First-principles data

N vacancy with added 2 F near the interface of pseudomorphic Al0.25Ga0.75N on GaN(0001), 1.0 Å into the Al0.25Ga0.75N from interface 1, the Ga face, (0001), of GaN against Al0.25Ga0.75N
functional: HISS
remark: one site in one model; not checked against measurements
binding energy (positive if bound) relative to 2 free F atoms (charge +1 before and after): 8.53 eV
binding energy (positive if bound) relative to 2 free F atoms (Fermi level at the VBM of GaN): 6.71 eV
binding energy (positive if bound) relative to 2 free F atoms (Fermi level at mid-gap of GaN): 8.53 eV
binding energy (positive if bound) relative to 2 free F atoms (Fermi level at the CBM of GaN): 7.77 eV

an N vacancy with added 2 F near the interface of Al2O3 on Al0.25Ga0.75N(0001), 1.5 Å into the Al0.25Ga0.75N from interface 1, the Ga face, (0001), of Al0.25Ga0.75N against Al2O3
functional: HISS
remark: one site in one model; includes a wider rearrangement of the stack; not checked against measurements
binding energy (positive if bound) relative to 2 free F atoms (charge 0 before and after): 9.49 eV

complex of one oxygen vacancy and 2 fluorine atoms near the interface of Al2O3 on the cation-terminated In0.5Ga0.5As(001) surface, 0.1 Å into the In0.5Ga0.5As from interface 1, the upper cation-terminated (001) face of In0.5Ga0.5As against Al2O3
functional: r²SCAN
remark: one site in one model; a nearby site is lower; a lower state of another sort isn't counted; not checked against measurements
binding energy (positive if bound) relative to 2 free F atoms (charge 0 before and after): 9.59 eV
binding energy (positive if bound) relative to 2 free F atoms (Fermi level at the VBM of In0.5Ga0.5As): 9.59 eV
binding energy (positive if bound) relative to 2 free F atoms (Fermi level at mid-gap of In0.5Ga0.5As): 9.59 eV
binding energy (positive if bound) relative to 2 free F atoms (Fermi level at the CBM of In0.5Ga0.5As): 9.59 eV

an O vacancy with added 2 F near the interface of amorphous HfO2 on amorphous SiO2, 2.0 Å into the amorphous HfO2 from interface 1
functional: HSE
remark: one site in one model; not checked against measurements
binding energy (positive if bound) relative to 2 free F atoms (charge 0 before and after): 11.90 eV
binding energy (positive if bound) relative to 2 free F atoms (Fermi level at the CBM of amorphous HfO2): 10.28 eV